Computed values

GGA-PBEsol predicts that MgLiCuSnS₄ [I4̄] has a volume per atom of 20.9 A^3/atom.
HSE predicts that Mo₂IrZn [P4/mmm] (in the unit cell of Fe₂IrZn) has an average DOS within approximately ±0.2 eV of the Fermi level of 0.647 states/eV per atom and a mean carrier speed at the Fermi energy of 5.012 10⁵ m/s.
r²SCAN gives BeHgZnS₃ [Imm2] (-1.5% (100) biaxial strain) (remark: without LO-TO splitting) a highest Γ-point phonon frequency of 546 cm-1.
HSE gives Ca₂RhPt₃ [R3̄m] (sheared by +2.25% between the [11̄00] and [0001] axes) an average DOS within approximately ±0.2 eV of the Fermi level of 0.313 states/eV per atom, a strain energy of 1.843 meV per atom and a shear stress of 1.422 GPa.